Simulation summary

(10-11)-oriented CaCu₂Al surface [R-3m] | r2SCAN meta-GGA | surface energy 0.98 J/m²
(11-1)-oriented SrSeF surface [C2/m] | r2SCAN+U (remark: perhaps lowered by a distortion) | surface energy 0.32 J/m²
(11-20)-oriented NiHf₃Se₆ surface [P6₃cm], non-spin-polarized | r2SCAN+rVV10 | surface energy 0.81 J/m²
(21-31)-oriented Pb₄HfS₆ surface [R-3c] | r2SCAN+rVV10 (remark: perhaps lowered by a distortion) | surface energy 0.43 J/m²
(21-30)-oriented wurtzite BeS surface | r2SCAN meta-GGA | surface energy 0.65 J/m²
(001)-oriented CaPb₄Te₅ surface [I4/m] | r2SCAN+rVV10 | surface energy 0.34 J/m²
(101)-oriented RbBa₂GeO₄F surface [I4/mcm] | r2SCAN meta-GGA | surface energy 0.65 J/m²
TlCu3In6SiTe13 [P1], (101) surface | r2SCAN+rVV10 (remark: may be polar) | surface energy 0.43 J/m²
chalcopyrite LiInTe2 [I-42d], (101) surface | r2SCAN+rVV10 | surface energy 0.45 J/m²
(001)-oriented Sc₄GaS₃ surface [I4/mmm] | r2SCAN meta-GGA | surface energy 0.79 J/m²
(001)-oriented Li₂Ti₃Pd₂CuIn₃ surface [I-4m2] | r2SCAN meta-GGA (remark: may be polar) | surface energy 1.62 J/m²
tolovkite (IrSbS), (100) surface plane | r2SCAN+rVV10 | surface energy 1.52 J/m²
(110)-oriented ErZr₂TaRu₄ surface [P4/mmm] | r2SCAN meta-GGA | surface energy 2.25 J/m²
(010)-oriented GdBiFe₂O₆ surface [Pm] | r2SCAN meta-GGA (remark: may be polar) | surface energy 0.82 J/m²
(103)-oriented ZnBeO₂ surface [I-42d] | r2SCAN meta-GGA | surface energy 1.60 J/m²
(001)-oriented NaTiPdAgBi₂ surface [I2₁2₁2₁] | r2SCAN meta-GGA (remark: may be polar) | surface energy 0.59 J/m²
(114)-oriented Cs₂PbCl₂F₂ surface [I4/mmm] | r2SCAN+rVV10 | surface energy 0.27 J/m²
(110)-oriented Gd₃ScO₆ surface [Cmc2₁] | r2SCAN meta-GGA | surface energy 0.97 J/m²
(112)-oriented PdCu₃Zn₄ surface [I4/mmm] | r2SCAN meta-GGA | surface energy 1.46 J/m²
BeSiN2 [P-42c], (110) surface | r2SCAN+rVV10 | surface energy 2.96 J/m²
(112)-oriented D022 TaPd₃ surface [I4/mmm] | r2SCAN meta-GGA | surface energy 2.02 J/m²
(210)-oriented Zn₃TiGe₂N₆ surface [Pna2₁] | r2SCAN meta-GGA (remark: may be polar) | surface energy 1.84 J/m²
(10-14)-oriented ScHfC₂ surface [R-3m] | r2SCAN meta-GGA | surface energy 1.68 J/m²
LiAg6Au [P4/mmm], (112) surface | r2SCAN meta-GGA | surface energy 0.88 J/m²
(131)-oriented ordered W₀.₅Mo₀.₅ surface [Cmmm] | r2SCAN meta-GGA | surface energy 3.43 J/m²
SrAc2O4 [I-42d], (001) surface | r2SCAN meta-GGA | surface energy 0.97 J/m²
InZrF5 [Cmce], (221) surface | r2SCAN meta-GGA | surface energy 0.26 J/m²
K2Ba7(O2)8 [P-1], (2-10) surface | r2SCAN meta-GGA | surface energy 0.39 J/m²
(101)-oriented HfCu surface [P4/nmm] | r2SCAN+D4 | surface energy 2.30 J/m²
(210)-oriented beta-MnO₂ surface | r2SCAN meta-GGA (remark: may be polar) | surface energy 1.52 J/m²
(010)-oriented TlGe₂Te₃ surface [Imm2] | r2SCAN meta-GGA | surface energy 0.13 J/m²
(150)-oriented Be₅Si₃ surface [Cmcm] | r2SCAN meta-GGA | surface energy 0.59 J/m²